Simulation summary

HfGe2(001) (Cmcm) on InF3(01-12) (R-3c) by r²SCAN+rVV10 → shortest distance across 1.95 Å, interface dipole -0.973 eV
Pm(0001) (P63/mmc) on MgAl2Se4(0001) (R-3m) by r²SCAN+rVV10 → shortest distance across 2.83 Å, interface dipole -0.185 eV